DFT results

[DFT-PBEsol] triclinic Hf₂NbS₁₂V₅ in P1, (001) biaxial strain, ε = +3.6%: lowest optical phonon frequency at Γ (imaginary shown as negative) = 59.15 cm-1
[DFT-HSE06] tetragonal FeRhSi₂ in P4/mmm: lowest optical phonon frequency at Γ (imaginary shown as negative) = 93.77 cm-1
[DFT-HSE06] hexagonal CNbRuZr in P6₃mc: lowest optical phonon frequency at Γ (imaginary shown as negative) = 45.73 cm-1
[DFT-r2SCAN] tetragonal AlHO₃Sr₂ in I4mm, (110) biaxial strain, ε = +1.5%: lowest optical phonon frequency at Γ (imaginary shown as negative) = 122.7 cm-1, direction-averaged optical dielectric constant = 3.513, directionally averaged long-wavelength refractive index = 1.874
[DFT-r2SCAN] cubic ordered Sr₀.₂₅Ca₀.₇₅O in Pm3̄m, (001) biaxial strain, ε = +3%: lowest optical phonon frequency at Γ (imaginary shown as negative) = 120.1 cm-1, direction-averaged optical dielectric constant = 3.511, directionally averaged long-wavelength refractive index = 1.874, birefringence Δn (n_e − n_o) = 0.009
[DFT-r2SCAN] InGaZnO4 in R3m, -3% uniaxial strain along [11-20]: lowest optical phonon frequency at Γ (imaginary shown as negative) = 86.94 cm-1, direction-averaged optical dielectric constant = 4.067, directionally averaged long-wavelength refractive index = 2.017; vs expt.: unstrained InGaZnO4 (phase not stated): electronic permittivity 3.6
[DFT-HSE06] Nb2Ru in P4/mmm: lowest optical phonon frequency at Γ (imaginary shown as negative) = 80.38 cm-1
[SevenNet-l3i5 (machine-learned potential)] Hf2VRu in P4/mmm (remark: not the ground state): lowest optical phonon frequency at Γ (imaginary shown as negative) = 91.01 cm-1